First-principles data

When Hf2TiSe3Te3 (P3m1) is calculated with r²SCAN+D3(BJ), the lattice constant a is 3.787 Å and the lattice constant c is 19.48 Å.